Simulation summary

## C (Fd-3m), under a constant hydrostatic pressure of 4 GPa, in tension along [111], other stresses relaxed, stress and strain counted from the hydrostatic state
r2SCAN results
interatomic distance for the most elongated C–C neighbor pair under 12.5% tensile strain: 1.782 Å
interatomic distance for the most elongated C–C neighbor pair under 13.2% tensile strain: 1.803 Å
interatomic distance for the most elongated C–C neighbor pair under 13.8% tensile strain: 1.820 Å
interatomic distance for the most elongated C–C neighbor pair under 14.4% tensile strain: 1.838 Å
interatomic distance for the most elongated C–C neighbor pair under 15% tensile strain: 1.870 Å